DFT results

Crystal, Space group, Case, Method, EA [eV]
ThBa2S6, P4_2/nmc, "(1 0 0) slab, 5.5 Å thick film", r2SCAN, 2.6
AgCsBr2, P4/nmm, "(1 0 0) slab, 10.4 Å thick film", r2SCAN, 2.9